DFT-r2SCAN gives a Zn atom (bonded to 4 O; 2.47 Å from the defect) at interstitial H (charge +1; as a hydroxyl; nearest metals Zn at 2.5 Å, Zn at 2.5 Å, Zn at 2.6 Å, Ga at 3.1 Å and In at 3.6 Å) in amorphous oxide with a metal composition of In:Ga:Zn = 1:3:6 (remark: not checked against measurements; a learned potential made the glass; includes a lasting rearrangement of the glass; without the cell's charged background, about 0.2 eV higher per unit of positive charge; with the core hole its sign may differ) an initial-state Zn 1s core-level binding energy shift relative to the Zn average in the defect-free film of 0.68 eV and a change in the atom's initial-state Zn 1s binding energy on introducing the defect of 0.42 eV.
DFT-r2SCAN predicts that a Zn atom (bonded to 5 O; to 4 O without the defect; 3.97 Å from the defect) at an O vacancy (charge +2; the missing O was bonded to 2 In and 2 Zn; nearest metals Zn at 2.3 Å, Zn at 2.4 Å, In at 2.4 Å, In at 2.7 Å and Zn at 2.9 Å) in amorphous In-Zn oxide (In:Zn = 1:5) (remark: not checked against measurements; a learned potential made the glass; without the cell's charged background, about 0.2 eV higher per unit of positive charge; with the core hole its sign may differ) has an initial-state Zn 1s core-level binding energy shift relative to the Zn average in the defect-free film of 0.48 eV and a change in the atom's initial-state Zn 1s binding energy on introducing the defect of -0.01 eV.
DFT-r2SCAN predicts that a Zn atom (neighbours O at 1.89, 2.00, 2.00 and 2.03 Å; nearest metal In at 3.01 Å; 2.49 Å from the defect) at interstitial H (charge +1; as a hydroxyl; nearest metals Zn at 2.5 Å, Zn at 2.5 Å, In at 2.7 Å, In at 3.0 Å and In at 3.0 Å) in amorphous In-Zn mixed oxide with a molar In-to-Zn ratio of 1:1 (remark: not checked against measurements; a learned potential made the glass; without the cell's charged background, about 0.2 eV higher per unit of positive charge; with the core hole its sign may differ) has an initial-state Zn 1s core-level binding energy shift relative to the Zn average in the defect-free film of 0.11 eV and a change in the atom's initial-state Zn 1s binding energy on introducing the defect of 0.40 eV.
DFT-r2SCAN gives a Zn atom (bonded to 4 O; 3.19 Å from the defect) at interstitial H (charge +1; as a hydroxyl; nearest metals Zn at 2.2 Å, Zn at 2.4 Å, Zn at 2.4 Å, Zn at 2.5 Å and Zn at 3.2 Å) in amorphous oxide with a metal composition of In:Ga:Zn = 2:1:3 (remark: not checked against measurements; a learned potential made the glass; includes a lasting rearrangement of the glass; without the cell's charged background, about 0.2 eV higher per unit of positive charge; with the core hole its sign may differ) an initial-state Zn 1s core-level binding energy shift relative to the Zn average in the defect-free film of -0.26 eV and a change in the atom's initial-state Zn 1s binding energy on introducing the defect of 0.10 eV.
DFT-r2SCAN gives a Zn atom (bonded to 4 O; 2.64 Å from the defect) at an O vacancy (charge +2; the missing O was bonded to 4 Zn; nearest metals Zn at 2.0 Å, Zn at 2.2 Å, Zn at 2.6 Å, Zn at 2.9 Å and Zn at 3.3 Å) in amorphous Ga-Zn mixed oxide with a molar Ga-to-Zn ratio of 1:5 (remark: not checked against measurements; a learned potential made the glass; without the cell's charged background, about 0.2 eV higher per unit of positive charge; with the core hole its sign may differ) an initial-state Zn 1s core-level binding energy shift relative to the Zn average in the defect-free film of 0.18 eV and a change in the atom's initial-state Zn 1s binding energy on introducing the defect of 0.14 eV.
DFT-r2SCAN predicts that a Zn atom (bonded to 4 O and 1 H; to 4 O without the defect; 2.18 Å from the defect) at interstitial H (charge -1; as H on metal; nearest metals Ga at 1.7 Å, Zn at 2.2 Å, In at 2.2 Å, Zn at 2.8 Å and In at 3.1 Å) in amorphous oxide with a metal composition of In:Ga:Zn = 1:1:2 (remark: not checked against measurements; a learned potential made the glass; usually not the lowest form at this charge; without the cell's charged background, about 0.2 eV higher per unit of positive charge; with the core hole its sign may differ) has an initial-state Zn 1s core-level binding energy shift relative to the Zn average in the defect-free film of -0.01 eV and a change in the atom's initial-state Zn 1s binding energy on introducing the defect of 0.16 eV.
DFT-r2SCAN gives a Zn atom (bonded to 4 O; 3.70 Å from the defect) at an O vacancy holding one H (charge -1; as H on metal; the missing O was bonded to 2 In, 1 Ga and 1 Zn; nearest metals In at 1.7 Å, Ga at 1.8 Å, Zn at 2.3 Å, In at 2.5 Å and Zn at 3.8 Å) in amorphous oxide with a metal composition of In:Ga:Zn = 4:1:1 (remark: not checked against measurements; a learned potential made the glass; metals trap two of the electrons, and in HSE06 such forms are almost never as stable as charge +1; without the cell's charged background, about 0.2 eV higher per unit of positive charge; with the core hole its sign may differ) an initial-state Zn 1s core-level binding energy shift relative to the Zn average in the defect-free film of 0.25 eV and a change in the atom's initial-state Zn 1s binding energy on introducing the defect of -0.04 eV.
DFT-r2SCAN predicts that a Zn atom (bonded to 3 O; to 4 O without the defect; 2.48 Å from the defect) at an O vacancy (charge 0; the missing O was bonded to 3 In and 1 Zn; nearest metals In at 2.0 Å, In at 2.1 Å, Zn at 2.5 Å, In at 2.7 Å and Zn at 2.9 Å) in amorphous oxide with a metal composition of In:Ga:Zn = 3:1:1 (remark: not checked against measurements; a learned potential made the glass; it may ionize in a larger cell; with the core hole its sign may differ) has an initial-state Zn 1s core-level binding energy shift relative to the Zn average in the defect-free film of 0.66 eV and a change in the atom's initial-state Zn 1s binding energy on introducing the defect of 0.67 eV.
DFT-r2SCAN predicts that a Zn atom (bonded to 4 O; 3.15 Å from the defect) at interstitial H (charge -1; as H on metal; nearest metals Zn at 1.6 Å, Ga at 1.8 Å, Zn at 2.4 Å, Ga at 3.0 Å and Zn at 3.1 Å) in amorphous Ga-Zn mixed oxide with a molar Ga-to-Zn ratio of 1:1 (remark: not checked against measurements; a learned potential made the glass; usually not the lowest form at this charge; without the cell's charged background, about 0.2 eV higher per unit of positive charge; with the core hole its sign may differ) has an initial-state Zn 1s core-level binding energy shift relative to the Zn average in the defect-free film of 0.24 eV and a change in the atom's initial-state Zn 1s binding energy on introducing the defect of -0.20 eV.
DFT-r2SCAN gives a Zn atom (bonded to 4 O; to 5 O without the defect; 3.75 Å from the defect) at an O vacancy holding one H (charge -1; as H on metal; the missing O was bonded to 2 In and 2 Zn; nearest metals Zn at 1.9 Å, In at 2.1 Å, In at 2.3 Å, Zn at 2.7 Å and Zn at 3.2 Å) in amorphous In-Zn mixed oxide with a molar In-to-Zn ratio of 1:2 (remark: not checked against measurements; a learned potential made the glass; it may ionize in a larger cell; metals trap two of the electrons, and in HSE06 such forms are almost never as stable as charge +1; without the cell's charged background, about 0.2 eV higher per unit of positive charge; with the core hole its sign may differ) an initial-state Zn 1s core-level binding energy shift relative to the Zn average in the defect-free film of -0.07 eV and a change in the atom's initial-state Zn 1s binding energy on introducing the defect of 0.17 eV.
DFT-r2SCAN predicts that a Zn atom (neighbours O at 1.88, 2.01 and 2.02 Å; H at 1.63 Å; nearest metal Zn at 2.72 Å; 1.63 Å from the defect) at an O vacancy with one H 3.4 Å away (charge -1; as H on metal; the missing O was bonded to 1 Ga and 2 Zn; the metals nearest to the vacant site are Zn at 1.6 Å, Zn at 1.7 Å, Zn at 2.1 Å, Zn at 2.2 Å and Zn at 3.3 Å) in amorphous oxide with a metal composition of In:Ga:Zn = 1:1:4 (remark: not checked against measurements; a learned potential made the glass; it may ionize in a larger cell; metals trap two of the electrons, and in HSE06 such forms are almost never as stable as charge +1; includes a lasting rearrangement of the glass; without the cell's charged background, about 0.2 eV higher per unit of positive charge; with the core hole its sign may differ) has an initial-state Zn 1s core-level binding energy shift relative to the Zn average in the defect-free film of 0.49 eV and a change in the atom's initial-state Zn 1s binding energy on introducing the defect of 0.58 eV.
DFT-r2SCAN gives a Zn atom (bonded to 4 O; 3.48 Å from the defect) at an O vacancy holding one H (charge +1; as H on metal; the missing O was bonded to 2 Ga and 1 Zn; nearest metals Ga at 1.6 Å, Zn at 1.9 Å, Ga at 2.1 Å, Zn at 3.4 Å and Zn at 3.7 Å) in amorphous Ga-Zn mixed oxide with a molar Ga-to-Zn ratio of 2:1 (remark: not checked against measurements; a learned potential made the glass; without the cell's charged background, about 0.2 eV higher per unit of positive charge; with the core hole its sign may differ) an initial-state Zn 1s core-level binding energy shift relative to the Zn average in the defect-free film of 0.29 eV and a change in the atom's initial-state Zn 1s binding energy on introducing the defect of -0.27 eV.
DFT-r2SCAN predicts that a Zn atom (bonded to 4 O; 2.52 Å from the defect) at interstitial H (charge -1; as a hydroxyl; nearest metals Zn at 2.5 Å, In at 2.6 Å, In at 2.9 Å, In at 2.9 Å and In at 3.0 Å) in amorphous In-Zn mixed oxide with a molar In-to-Zn ratio of 5:1 (remark: not checked against measurements; a learned potential made the glass; it may ionize in a larger cell; metals trap two of the electrons, and in HSE06 such forms are almost never as stable as charge +1; without the cell's charged background, about 0.2 eV higher per unit of positive charge; with the core hole its sign may differ) has an initial-state Zn 1s core-level binding energy shift relative to the Zn average in the defect-free film of -0.16 eV and a change in the atom's initial-state Zn 1s binding energy on introducing the defect of 0.29 eV.
DFT-r2SCAN predicts that a Zn atom (bonded to 4 O; 2.87 Å from the defect) at an O vacancy (charge +2; the missing O was bonded to 1 In and 3 Zn; nearest metals Zn at 2.4 Å, In at 2.4 Å, Zn at 2.5 Å, Zn at 2.7 Å and Zn at 2.9 Å) in amorphous In-Zn mixed oxide with a molar In-to-Zn ratio of 1:3 (remark: not checked against measurements; a learned potential made the glass; without the cell's charged background, about 0.2 eV higher per unit of positive charge; with the core hole its sign may differ) has an initial-state Zn 1s core-level binding energy shift relative to the Zn average in the defect-free film of 0.63 eV and a change in the atom's initial-state Zn 1s binding energy on introducing the defect of 0.23 eV.
DFT-r2SCAN predicts that a Zn atom (bonded to 4 O; 3.88 Å from the defect) at an O vacancy (charge 0; the missing O was bonded to 2 Ga and 2 Zn; nearest metals Ga at 1.3 Å, Zn at 1.8 Å, Zn at 2.0 Å, Ga at 2.4 Å and Ga at 3.2 Å) in amorphous In-Ga-Zn oxide (In:Ga:Zn = 1:2:1) (remark: not checked against measurements; a learned potential made the glass; includes a lasting rearrangement of the glass; with the core hole its sign may differ) has an initial-state Zn 1s core-level binding energy shift relative to the Zn average in the defect-free film of 0.21 eV and a change in the atom's initial-state Zn 1s binding energy on introducing the defect of -0.01 eV.
DFT-r2SCAN gives a Zn atom (neighbours O at 1.95, 1.95, 1.97 and 2.09 Å; nearest metal In at 2.85 Å; 2.23 Å from the defect) at an O vacancy (charge +2; the missing O was bonded to 2 In and 2 Zn; nearest metals In at 2.1 Å, Zn at 2.2 Å, In at 2.6 Å, Zn at 2.8 Å and In at 3.4 Å) in amorphous oxide with a metal composition of In:Ga:Zn = 5:1:3 (remark: not checked against measurements; a learned potential made the glass; without the cell's charged background, about 0.2 eV higher per unit of positive charge; with the core hole its sign may differ) an initial-state Zn 1s core-level binding energy shift relative to the Zn average in the defect-free film of 0.54 eV and a change in the atom's initial-state Zn 1s binding energy on introducing the defect of 0.56 eV.
DFT-r2SCAN predicts that a Zn atom (bonded to 4 O; 3.84 Å from the defect) at an O vacancy holding one H (charge -1; as H on metal; the missing O was bonded to 1 Ga and 3 Zn; nearest metals Zn at 1.8 Å, Zn at 1.9 Å, Zn at 1.9 Å, Ga at 2.3 Å and Zn at 3.2 Å) in amorphous Ga-Zn oxide (Ga:Zn = 1:2) (remark: not checked against measurements; a learned potential made the glass; metals trap two of the electrons, and in HSE06 such forms are almost never as stable as charge +1; without the cell's charged background, about 0.2 eV higher per unit of positive charge; with the core hole its sign may differ) has an initial-state Zn 1s core-level binding energy shift relative to the Zn average in the defect-free film of -0.13 eV and a change in the atom's initial-state Zn 1s binding energy on introducing the defect of -0.01 eV.
DFT-r2SCAN gives a Zn atom (with a share of the trapped electrons; neighbours O at 1.96, 2.02 and 2.10 Å; nearest metal Zn at 2.48 Å; 1.66 Å from the defect) at an O vacancy with one H 2.6 Å away (charge -1; as H on metal; the missing O was bonded to 1 Ga and 3 Zn; the metals nearest to the vacant site are Ga at 1.5 Å, Zn at 1.7 Å, Zn at 1.8 Å, Zn at 3.0 Å and Ga at 3.3 Å) in amorphous oxide with a metal composition of In:Ga:Zn = 1:3:2 (remark: not checked against measurements; a learned potential made the glass; metals trap two of the electrons, and in HSE06 such forms are almost never as stable as charge +1; without the cell's charged background, about 0.2 eV higher per unit of positive charge; with the core hole its sign may differ) an initial-state Zn 1s core-level binding energy shift relative to the Zn average in the defect-free film of 0.73 eV and a change in the atom's initial-state Zn 1s binding energy on introducing the defect of 0.70 eV.
DFT-r2SCAN gives a Zn atom (bonded to 5 O; to 6 O without the defect; 3.84 Å from the defect) at interstitial H (charge +1; as a hydroxyl; nearest metals Ga at 2.3 Å, Ga at 2.8 Å, Ga at 2.9 Å, Zn at 2.9 Å and Ga at 3.1 Å) in amorphous Ga-Zn mixed oxide with a molar Ga-to-Zn ratio of 5:1 (remark: not checked against measurements; a learned potential made the glass; without the cell's charged background, about 0.2 eV higher per unit of positive charge; with the core hole its sign may differ) an initial-state Zn 1s core-level binding energy shift relative to the Zn average in the defect-free film of -0.11 eV and a change in the atom's initial-state Zn 1s binding energy on introducing the defect of -0.03 eV.
DFT-r2SCAN gives a Zn atom (bonded to 4 O; 2.07 Å from the defect) at an O vacancy (charge +2; the missing O was bonded to 4 Zn; nearest metals Zn at 2.0 Å, Zn at 2.1 Å, Zn at 2.1 Å, Zn at 2.3 Å and Ga at 3.3 Å) in amorphous In-Ga-Zn oxide (In:Ga:Zn = 5:1:6) (remark: not checked against measurements; a learned potential made the glass; without the cell's charged background, about 0.2 eV higher per unit of positive charge; with the core hole its sign may differ) an initial-state Zn 1s core-level binding energy shift relative to the Zn average in the defect-free film of 0.69 eV and a change in the atom's initial-state Zn 1s binding energy on introducing the defect of 0.27 eV.
DFT-r2SCAN predicts that a Zn atom (bonded to 3 O; 3.97 Å from the defect) at interstitial H (charge -1; as a hydroxyl; nearest metals Ga at 2.4 Å, Ga at 2.4 Å, Zn at 2.6 Å, Ga at 3.2 Å and Ga at 3.3 Å) in InGaZnO<sub>4</sub> quenched into the amorphous state at 3 K ps⁻¹ (remark: not checked against measurements; a learned potential made the glass; it may ionize in a larger cell; metals trap two of the electrons, and in HSE06 such forms are almost never as stable as charge +1; without the cell's charged background, about 0.2 eV higher per unit of positive charge; with the core hole its sign may differ) has an initial-state Zn 1s core-level binding energy shift relative to the Zn average in the defect-free film of 0.67 eV and a change in the atom's initial-state Zn 1s binding energy on introducing the defect of -0.12 eV.
DFT-r2SCAN gives a Zn atom (neighbours O at 1.92, 1.93, 2.02 and 2.03 Å; nearest metal Zn at 2.74 Å; 2.27 Å from the defect) at interstitial H (charge +1; as a hydroxyl; nearest metals Zn at 2.3 Å, In at 2.4 Å, In at 2.6 Å, In at 2.7 Å and In at 3.5 Å) in amorphous oxide with a metal composition of In:Ga:Zn = 3:2:1 (remark: not checked against measurements; a learned potential made the glass; without the cell's charged background, about 0.2 eV higher per unit of positive charge; with the core hole its sign may differ) an initial-state Zn 1s core-level binding energy shift relative to the Zn average in the defect-free film of 0.19 eV and a change in the atom's initial-state Zn 1s binding energy on introducing the defect of 0.51 eV.
DFT-r2SCAN gives a Zn atom (bonded to 4 O; to 5 O without the defect; 3.23 Å from the defect) at interstitial H (charge -1; as a hydroxyl; nearest metals Zn at 2.4 Å, Zn at 2.7 Å, Zn at 2.7 Å, In at 2.8 Å and In at 2.9 Å) in amorphous In-Zn mixed oxide with a molar In-to-Zn ratio of 2:1 (remark: not checked against measurements; a learned potential made the glass; it may ionize in a larger cell; metals trap two of the electrons, and in HSE06 such forms are almost never as stable as charge +1; includes a lasting rearrangement of the glass; without the cell's charged background, about 0.2 eV higher per unit of positive charge; with the core hole its sign may differ) an initial-state Zn 1s core-level binding energy shift relative to the Zn average in the defect-free film of 0.07 eV and a change in the atom's initial-state Zn 1s binding energy on introducing the defect of 0.28 eV.
DFT-r2SCAN gives a Zn atom (bonded to 5 O; to 4 O without the defect; 3.43 Å from the defect) at an O vacancy with one H 2.2 Å away (charge -1; as H on metal; the missing O was bonded to 1 In and 2 Ga; the metals nearest to the vacant site are Ga at 1.0 Å, Ga at 1.8 Å, In at 2.7 Å, In at 3.0 Å and Zn at 3.4 Å) in amorphous oxide with a metal composition of In:Ga:Zn = 2:1:1 (remark: not checked against measurements; a learned potential made the glass; metals trap two of the electrons, and in HSE06 such forms are almost never as stable as charge +1; without the cell's charged background, about 0.2 eV higher per unit of positive charge; with the core hole its sign may differ) an initial-state Zn 1s core-level binding energy shift relative to the Zn average in the defect-free film of -0.06 eV and a change in the atom's initial-state Zn 1s binding energy on introducing the defect of 0.20 eV.